DFT results

Fe2Pt2Co3 (I4/mmm)
functional: DFT-PBE
magnetic moment per atom: 1.62 Bohr magnetons per atom